Simulation summary

Crystal; System; Method; Remark; ⁷¹Ga quadrupole coupling constant (C_Q) [MHz]
a-InGaZnO4 model prepared by cooling at 270 K/ps; Ga atom (bonded to 4 O at 1.82 to 1.88 Å), quenched sample no. 2, free of defects; HSE06 on r²SCAN geometries; "such values missed their lab check; a learned potential made the glass"; -18.3